Task: estimate the r²SCAN result for the (011) K2Ca(SO4)2·H2O surface [P21/m] (terminated by H (out of H2O) over O, OH (out of H2O) and O, from the bulk band edges).
Answer: ionization energy 6.45 eV

Q: What does HSE give for the (001) GdLa15O24 surface [C2] (terminated by LaO2 over O, from the bulk band edges)?
A: The ionization energy is 5.12 eV.